DFT results

Ca$_{2}$Au$_{3}$Al$_{2}$ (space group Cmcm) by DFT (r2SCAN) → elastic constant C$_{44}$ 13.7 GPa, elastic constant C$_{55}$ 52.8 GPa, elastic constant C$_{66}$ 5.6 GPa
CaLa$_{4}$Mg$_{2}$ (space group R$\bar{3}$m) by DFT (r2SCAN) → plasma frequency ω$_{p}$ 2.73 eV, square root of the mean-square Fermi velocity 2.99 ×10⁵ m/s, product of resistivity and mean free path 20.7 ×10⁻¹⁶ Ω m², lowest plasma frequency ω$_{p}$ 2.63 eV, ħω_p (max) 2.92 eV, product of bulk resistivity and mean free path (ρ$_{0λ}$) along the optimal axis 18.7 ×10⁻¹⁶ Ω m²
Na2RaCl4 (space group Cmcm) by r²SCAN+rVV10 → electron effective mass along a 0.46 m_e, electron effective mass along b 0.72 m_e, m$_{e}$* along c 0.82 m_e
RbKFe$_{2}$P$_{2}$ (space group P4mm) by r²SCAN+rVV10 → average QTAIM charge of Rb 0.61 e, average QTAIM charge of K 0.51 e, average QTAIM charge of Fe 0.58 e, average QTAIM charge of P -1.14 e
Sr$_{2}$FeWO$_{6}$ (space group P$\bar{1}$) by r²SCAN+U → DOS effective mass m$_{d}$* of the conduction band 3.0 m_e, effective DOS N$_{c}$ (T = 300 K) 1.3e+20 cm⁻³, spacing of the two lowest conduction bands in the spin channel of the CBM 0.00 eV, effective mass of holes 18 m_e, m$_{h}$* (DOS) 17 m_e, effective density of states in the valence band at room temperature 1.8e+21 cm⁻³
BiGa$_{2}$Se$_{4}$ (space group P4/nnc) by r²SCAN+rVV10 → conduction-band effective mass parallel to the ab plane 1.9 m_e, m$_{e}$* along c 0.82 m_e
TiCu$_{2}$Zn (space group F$\bar{4}$3m) by DFT (r2SCAN) → plasma frequency ω$_{p}$ 3.79 eV, square root of the mean-square Fermi velocity 4.04 ×10⁵ m/s, product of resistivity and mean free path 14.7 ×10⁻¹⁶ Ω m²
Mg$_{3}$Ir$_{2}$Al (space group Fd$\bar{3}$m) by DFT (r2SCAN) → D(E$_{F}$) with spin-orbit interaction 0.30 per eV per atom, atomization energy per atom with SOC 4.16 eV/atom